{"formula": "amorphous In-Ga-Zn-O (In:Ga:Zn = 2:2:1)", "case": "O atom (neighbours Ga at 1.88 Å (which has 4 O), In at 2.08 Å (4 O), In at 2.15 Å (6 O), In at 2.40 Å (6 O)), sample 3, generated by quenching, no defect introduced, smeared by 1 eV, energy axis anchored to the peak position measured for ZnO", "xc": "LAK with a full core hole on r2SCAN geometries", "remark": "not checked against measurements; a learned potential made the glass", "O K-edge XANES peak height (absolute cross section, peak 1 of 3) [Mb]": 0.88, "maximum cross-section σ_max of O K-edge absorption peak 2 of 3 [Mb]": 1.13, "O K-edge XAS peak height (absolute cross section, 3rd of 3 peaks) [Mb]": 0.53}
{"formula": "amorphous In-Ga-Zn-O (In:Ga:Zn = 1:1:2)", "case": "O atom (neighbours Ga at 1.82 Å (which has 4 O), Zn at 1.90 Å (5 O), Zn at 2.03 Å (4 O), Zn at 2.22 Å (5 O)), sample 4, generated by quenching, no defect introduced, smeared by 1 eV, energy axis anchored to the peak position measured for ZnO", "xc": "LAK with a full core hole on r2SCAN geometries", "remark": "not checked against measurements; a learned potential made the glass", "O K-edge XANES peak height (absolute cross section, peak 1 of 3) [Mb]": 0.93, "maximum cross-section σ_max of O K-edge absorption peak 2 of 3 [Mb]": 0.92, "O K-edge XAS peak height (absolute cross section, 3rd of 3 peaks) [Mb]": 0.41}
{"formula": "amorphous InGaZnO4", "case": "O atom (neighbours Ga at 1.85 Å (which has 4 O), In at 2.15 Å (6 O), In at 2.37 Å (4 O), In at 2.44 Å (4 O); 3.06 Å from the defect) at an O vacancy (charge 0; the missing O was bonded to 2 In and 1 Zn; nearest metals In at 1.7 Å, In at 2.0 Å, Zn at 2.6 Å, Ga at 3.4 Å and Ga at 3.7 Å), 1 eV broadening, energy scale calibrated to ZnO's measured peak", "xc": "r2SCAN with half a core hole", "remark": "not checked against measurements; a learned potential made the glass", "O K-edge XANES peak height (absolute cross section, peak 1 of 4) [Mb]": 0.86, "maximum cross-section σ_max of O K-edge absorption peak 2 of 4 [Mb]": 1.06, "O K-edge XAS peak height (absolute cross section, 3rd of 4 peaks) [Mb]": 0.92, "maximum cross-section of the 4th of 4 peaks in the O K-edge absorption spectrum [Mb]": 0.41}
{"formula": "amorphous In-Ga-Zn-O (In:Ga:Zn = 1:1:4)", "case": "O atom (neighbours Zn at 1.89 Å (which has 3 O), Zn at 2.05 Å (5 O), Zn at 2.06 Å (4 O), Zn at 2.15 Å (4 O); 2.86 Å from the defect) at an O vacancy (charge 0; the missing O was bonded to 4 Zn; nearest metals Zn at 1.7 Å, Zn at 1.8 Å, Zn at 2.0 Å, Zn at 2.1 Å and Zn at 2.8 Å), broadening of 1 eV, energy axis shifted so the ZnO peak matches experiment", "xc": "r2SCAN with half a core hole", "remark": "not checked against measurements; a learned potential made the glass", "O K-edge XANES peak height (absolute cross section, peak 1 of 4) [Mb]": 1.12, "maximum cross-section σ_max of O K-edge absorption peak 2 of 4 [Mb]": 0.86, "O K-edge XAS peak height (absolute cross section, 3rd of 4 peaks) [Mb]": 0.88, "maximum cross-section of the 4th of 4 peaks in the O K-edge absorption spectrum [Mb]": 0.54}
{"formula": "a-In-Ga-O (cation ratio In:Ga = 3:1)", "case": "O atom (neighbours In at 2.07 Å (which has 5 O), In at 2.10 Å (5 O), In at 2.43 Å (6 O), In at 2.43 Å (6 O)), sample 3, generated by quenching, no defect introduced, smeared by 1 eV, energy axis anchored to the peak position measured for ZnO", "xc": "LAK with a full core hole on r2SCAN geometries", "remark": "not checked against measurements; a learned potential made the glass", "O K-edge XANES peak height (absolute cross section, peak 1 of 3) [Mb]": 1.15, "maximum cross-section σ_max of O K-edge absorption peak 2 of 3 [Mb]": 0.60, "O K-edge XAS peak height (absolute cross section, 3rd of 3 peaks) [Mb]": 0.37}
{"formula": "amorphous In-Ga-Zn oxide (In:Ga:Zn = 3:1:1)", "case": "O atom (neighbours Zn at 1.94 Å (which has 4 O), In at 2.01 Å (5 O), In at 2.10 Å (6 O), Zn at 2.19 Å (4 O); 2.2 Å from the defect) at an O vacancy (charge +2; the missing O was bonded to 2 In, 1 Ga and 1 Zn; nearest metals Zn at 2.1 Å, In at 2.4 Å, Ga at 2.5 Å, In at 2.7 Å and Zn at 3.3 Å), 1 eV broadening, energy scale calibrated to ZnO's measured peak", "xc": "r2SCAN with half a core hole", "remark": "not checked against measurements; a learned potential made the glass; includes a lasting rearrangement of the glass", "O K-edge XANES peak height (absolute cross section, peak 1 of 3) [Mb]": 1.11, "maximum cross-section σ_max of O K-edge absorption peak 2 of 3 [Mb]": 0.81, "O K-edge XAS peak height (absolute cross section, 3rd of 3 peaks) [Mb]": 0.79}
{"formula": "amorphous In-Ga-Zn-O (In:Ga:Zn = 3:1:2)", "case": "O atom (neighbours Zn at 1.96 Å (which has 5 O), In at 2.05 Å (5 O), In at 2.07 Å (5 O)), sample 4, generated by quenching, no defect introduced, smeared by 1 eV, energy axis anchored to the peak position measured for ZnO", "xc": "r2SCAN with half a core hole", "remark": "not checked against measurements; a learned potential made the glass", "O K-edge XANES peak height (absolute cross section, peak 1 of 3) [Mb]": 0.98, "maximum cross-section σ_max of O K-edge absorption peak 2 of 3 [Mb]": 0.78, "O K-edge XAS peak height (absolute cross section, 3rd of 3 peaks) [Mb]": 0.49}
{"formula": "amorphous In-Ga-Zn-O (In:Ga:Zn = 5:1:3)", "case": "O atom (neighbours Ga at 1.89 Å (which has 4 O), Zn at 2.02 Å (4 O), In at 2.24 Å (6 O), In at 2.42 Å (5 O); 2.7 Å from the defect) at an O vacancy (charge 0; the missing O was bonded to 4 In; nearest metals In at 1.7 Å, In at 1.9 Å, In at 2.1 Å, In at 2.6 Å and Zn at 3.2 Å), broadening of 1 eV, energy axis shifted so the ZnO peak matches experiment", "xc": "r2SCAN with half a core hole", "remark": "not checked against measurements; a learned potential made the glass; it may ionize in a larger cell", "O K-edge XANES peak height (absolute cross section, peak 1 of 2) [Mb]": 0.98, "maximum cross-section σ_max of O K-edge absorption peak 2 of 2 [Mb]": 1.08}
{"formula": "a-In-Zn-O (cation ratio In:Zn = 1:1)", "case": "O atom (neighbours Zn at 1.92 Å (which has 4 O), Zn at 1.92 Å (4 O), In at 2.24 Å (5 O), In at 2.44 Å (6 O)), sample 2, generated by quenching, no defect introduced, smeared by 1 eV, energy axis anchored to the peak position measured for ZnO", "xc": "r2SCAN with a full core hole", "remark": "not checked against measurements; a learned potential made the glass", "O K-edge XANES peak height (absolute cross section, peak 1 of 3) [Mb]": 0.95, "maximum cross-section σ_max of O K-edge absorption peak 2 of 3 [Mb]": 1.01, "O K-edge XAS peak height (absolute cross section, 3rd of 3 peaks) [Mb]": 0.45}
{"formula": "amorphous In-Ga-Zn-O (In:Ga:Zn = 10:1:1)", "case": "O atom (neighbours In at 2.15 Å (which has 6 O), In at 2.17 Å (5 O), In at 2.26 Å (6 O), In at 2.42 Å (6 O)), sample 3, generated by quenching, no defect introduced, smeared by 1 eV, energy axis anchored to the peak position measured for ZnO", "xc": "LAK with a full core hole on r2SCAN geometries", "remark": "not checked against measurements; a learned potential made the glass", "O K-edge XANES peak height (absolute cross section, peak 1 of 4) [Mb]": 0.93, "maximum cross-section σ_max of O K-edge absorption peak 2 of 4 [Mb]": 0.86, "O K-edge XAS peak height (absolute cross section, 3rd of 4 peaks) [Mb]": 0.48, "maximum cross-section of the 4th of 4 peaks in the O K-edge absorption spectrum [Mb]": 0.25}
{"formula": "amorphous In-Ga-Zn-O (In:Ga:Zn = 2:1:2)", "case": "O atom (neighbours Ga at 1.86 Å (which has 4 O), Ga at 2.04 Å (5 O), Zn at 2.12 Å (4 O), In at 2.24 Å (6 O)), sample 2, generated by quenching, no defect introduced, smeared by 1 eV, energy axis anchored to the peak position measured for ZnO", "xc": "r2SCAN with half a core hole", "remark": "not checked against measurements; a learned potential made the glass", "O K-edge XANES peak height (absolute cross section, peak 1 of 2) [Mb]": 1.37, "maximum cross-section σ_max of O K-edge absorption peak 2 of 2 [Mb]": 0.64}
{"formula": "amorphous In-Ga-Zn oxide (In:Ga:Zn = 2:1:1)", "case": "O atom (of a hydroxyl; neighbours In at 2.18 Å (which has 5 O), In at 2.28 Å (6 O), In at 2.38 Å (5 O); H at 0.977 Å; 0.98 Å from the defect) at interstitial H (charge +1; as a hydroxyl; nearest metals In at 2.6 Å, Ga at 2.6 Å, In at 2.7 Å, Ga at 2.8 Å and In at 2.8 Å), 1 eV broadening, energy scale calibrated to ZnO's measured peak", "xc": "r2SCAN with half a core hole", "remark": "not checked against measurements; a learned potential made the glass", "O K-edge XANES peak height (absolute cross section, peak 1 of 4) [Mb]": 0.96, "maximum cross-section σ_max of O K-edge absorption peak 2 of 4 [Mb]": 1.13, "O K-edge XAS peak height (absolute cross section, 3rd of 4 peaks) [Mb]": 1.17, "maximum cross-section of the 4th of 4 peaks in the O K-edge absorption spectrum [Mb]": 0.53}